First-principles data

formula; space group; system; method; remark; result; lab value
InAlN2; Pmn21; -; PBEsol; -; mean atomic volume 12.7 Å³ per atom; -
Cr1 Ga2 Te4; P-3m1; -; r2SCAN+rVV10; doubtful; lowest optical-branch frequency at the BZ center (negative for an imaginary mode) 23.22 cm-1; -
Cd2 Cs1 P2 Rb1; P4mm; (001) in-plane biaxial strain of -1.6%; r2SCAN; -; mean atomic volume 28.6 Å³ per atom; -
In1 S3 Sb1; Cmc2_1; -; optB86b-vdW; -; calculated E_gap 0.55 eV; -
Ru3 V2 Zn1; P4/mmm; -2.4% strain applied along the [001] axis; r2SCAN; -; lowest optical-branch frequency at the BZ center (negative for an imaginary mode) 119.7 cm-1; -
Ba1 Li2 Se2 Sn1 Te2; Fmm2; -; PBEsol; -; mean atomic volume 29.0 Å³ per atom; -
Br6 Na1 Rb2 Tl1; R-3; lattice fixed to that of NaRb2TlCl6; LDA; -; calculated E_g^dir 1.435 eV; -
Si1 Ti1 V1; P4/nmm; +1% strain applied along the [100] axis; HSEsol; -; mean atomic volume 13.8 Å³ per atom; -
Ba2 Cd1 Fe1; R3m; -; MACE-MPA-0 (machine-learned potential); -; ΔH_f 0.24 eV per atom; -
In3 N7 Sc4; R3m; -; PBEsol; -; calculated E_g^dir 1.330 eV; -
Au1 P3 Si2; Imm2; -; r2SCANh+SOC; -; calculated E_gap 0.29 eV; -
LiNbO3-type ZnTiO3; R3c; -; HSE06; doubtful: it includes the strain energy of another functional's geometry; energy per atom referenced to the R-3 structure 27.48 meV/atom; -
Cu3 Rh6 Si2 Sn1; Immm; -; PET-OMat-S (machine-learned potential); -; "transverse wave speed c_T in a polycrystalline solid 2.697 km/s; Debye temperature from elastic constants 378.5 K"; -
As4 In7 P3; R3m; -; r2SCAN; -; average electron effective mass 0.03 m0; -
Ag3TaSSe3; R3m; -; HSE06; -; calculated E_g^dir 3.032 eV; -
Mo2 V5; R-3m; lattice fixed to that of Nb5Mo2; r2SCAN; -; lowest optical-branch frequency at the BZ center (negative for an imaginary mode) 124.2 cm-1; -
Pd1 Pt3 S8; P-3m1; -; r2SCAN+D3(BJ); -; "ω_max(Γ) of the simulation cell 355.9 cm-1; mixing enthalpy with respect to P-3m1 PdS2 and P-3m1 PtS2 1.076 meV/atom"; -
Sb4S2Te3Se; Pm; -; PET-MAD-S 1.6+D3(BJ) (machine-learned potential); -; mean atomic volume 29.2 Å³ per atom; -
Si2 Ti1 W1; Imm2; -; PBEsol; -; lowest optical-branch frequency at the BZ center (negative for an imaginary mode) 94.77 cm-1; -
Au4GaAl3; P4/mmm; -; MS1; -; density of electronic states g(E) within roughly 0.2 eV on either side of the Fermi level 0.325 states/eV per atom; -
Fe1 O3 V1; R3c; -; PBEsol; doubtful; net spin moment 0.60 Bohr magnetons per atom; Fe1 O3 V1 (phase not stated): saturation moment per atom = 0.03 μB (4.2 K, at 11 kG, weak net moment, vibrating coil magnetometer)
Ba2 Cl2 Hg1 O2; C2/m; -; r2SCAN; -; "a-axis length 11.99 Å; length of lattice vector b 4.212 Å; c-axis length 8.045 Å; density 5.509 g/cm³; average nearest-neighbor distance 2.541 Å; conventional unit-cell parameter β 120.9 deg"; -
S1 Se1 Zn2; P3m1; -; PET-OMat-S+D3(BJ) (machine-learned potential); -; mean atomic volume 21.1 Å³ per atom; -
Fe1 Ga1 Rh1 Zr1; F-43m; (001) in-plane biaxial strain of +0.75%; r2SCAN; -; mean atomic volume 14.7 Å³ per atom; -
Co3 Ti4 W1; P4/mmm; -; PBEsol; -; lowest optical-branch frequency at the BZ center (negative for an imaginary mode) 68.63 cm-1; -
Cs2 Se4 Tl1 V1; I-42m; -1.5% strain applied along the [110] axis; r2SCANh; -; mean atomic volume 35.9 Å³ per atom; -
As1 Mg1 P1 Si1; I2_12_12_1; -; r2SCAN; -; bulk modulus B_0 73 GPa; -
BaAlGaPo4; I222; -; vdW-DF-cx; doubtful: the gap is so narrow that the bands may be crossed or inverted; calculated E_g^dir 0.663 eV; -
As1 Mg4 Pd6 Sb1; C2/m; -; r2SCAN; -; "average distance from Sb to its 8 nearest neighbors 2.788 Å; average distance from As to its 8 nearest neighbors 2.716 Å"; -
Ge7 Pb3; R3m; lattice fixed to that of Sn3Ge7; HSE06; -; density of electronic states g(E) within roughly 0.2 eV on either side of the Fermi level 0.134 states/eV per atom; -
Al3 As1 In1 Sb3; R3m; -; PBEsol; -; lowest optical-branch frequency at the BZ center (negative for an imaginary mode) 31.89 cm-1; -
In5As4Sb; I-4; -; PET-OMat-S (machine-learned potential); -; "VRH shear modulus G 23.59 GPa; Young's modulus E in the Hill approximation 60.39 GPa; elastic tensor component C11 72.18 GPa; elastic tensor component C12 29.62 GPa; elastic tensor component C13 35.45 GPa; elastic tensor component C33 65.77 GPa"; -